Compound, Case, Theory, Remark, ΔE_vac (adsorbate-covered minus adsorbate-free surface) [eV]
OH-terminated α-cristobalite SiO2(101) bearing 4.9 single Si–OH groups per square nanometer, "adsorbed product of the step O-Zr(C5H5)(NMe2)2* + H → O-Zr(C5H5)(NMe2)* + HNMe2 (earlier: ZrCp(NMe2)3 binds at O-H and loses NMe2 as HNMe2), areal coverage of 0.61 per square nanometer", r2SCAN on r2SCAN+rVV10 geometries, the product may have lower forms, -0.24
"hydroxylated α-Al2O3(0001), with 15.3 bridging OH per nm²", "intact adsorbed SiH2Cl2, coverage 0.73 per nm²", r2SCAN on r2SCAN+rVV10 geometries, a bond of the surface opens, 1.24
hydroxylated (-111) surface of monoclinic HfO2 with 2.3 terminal and 2.3 bridging OH groups per nm², "intact adsorbed thiophene, areal coverage of 0.76 per square nanometer", r2SCAN on r2SCAN+rVV10 geometries, -, -0.25